Computed values

MgCaS2 (P6_3mc) by r2SCANh => net magnetic moment μ 0.00 Bohr magnetons per atom